First-principles data

WSe2:Nb (N_Nb = 10^20.6 cm⁻³, T_growth = 1100 °C, anion share = 0.7) by HSE06 defect energies with mass action (remark: an upper limit) -> log10 of the compensating charge per cm³ 12
Ge grown at 700 °C and doped with Ga to 10^19 cm⁻³ by VASP (PBEsol with hybrid band edges) (remark: an upper limit) -> log10 of the compensating charge per cm³ 12
WS2:Nb (N_Nb = 10^20.4 cm⁻³, T_growth = 1100 °C, anion share = 0.65) by VASP (PBEsol) (remark: an upper limit) -> log10 of the compensating charge per cm³ 12
zinc-doped GaAs with a dopant concentration of 10^18.45 cm⁻³, annealed at 550 °C after growth at 720 °C, an anion share of 0 and a hydrogen partial pressure of 10^−1 bar by our DFT code (r²SCAN) (remark: an upper limit) -> log10 of the compensating charge per cm³ 12
B-doped diamond (C) with a dopant concentration of 10^19.4 cm⁻³, annealed at 600 °C after growth at 1700 °C and a hydrogen pressure of 10^−1 bar by our DFT code (r²SCAN) (remark: hydrogen from H2 or its compound with the anion, whichever gives it the lower chemical potential; an upper limit) -> log10 of the compensating charge per cm³ 12
nitrogen-doped ZnSe with a dopant concentration of 10^19.55 cm⁻³, grown at 700 °C with anion share 0.45 and a hydrogen partial pressure of 10^0 bar by VASP (PBEsol with hybrid band edges) -> log10 of the compensating charge per cm³ 17.62
SnS:Li (N_Li = 10^18.7 cm⁻³, T_growth = 300 °C, anion share = 0.9) by our DFT code (r²SCAN) (remark: an upper limit) -> log10 of the compensating charge per cm³ 12
GaP:Be (N_Be = 10^17.25 cm⁻³, T_growth = 750 °C, anion share = 0) by VASP (PBEsol) (remark: an upper limit) -> log10 of the compensating charge per cm³ 12
zinc-doped GaP with a dopant concentration of 10^17.6 cm⁻³, annealed at 500 °C after growth at 1000 °C, an anion share of 0.4 and a hydrogen partial pressure of 10^−2 bar by our DFT code (r²SCAN) (remark: an upper limit) -> log10 of the compensating charge per cm³ 12
Ga-doped SiGe (20% Ge, [Ga] = 10^19.5 cm⁻³) grown at 600 °C by HSE (25% exact exchange in Si, 33% in Ge) defect energies with mass action (remark: an upper limit) -> log10 of the compensating charge per cm³ 12
Si grown at 900 °C and doped with B to 10^19.63 cm⁻³ by our DFT code (r²SCAN) (remark: an upper limit) -> log10 of the compensating charge per cm³ 12
Ge, doped with 10^19.63 cm⁻³ Al, grown at 900 °C by VASP (PBEsol with hybrid band edges) (remark: an upper limit) -> log10 of the compensating charge per cm³ 12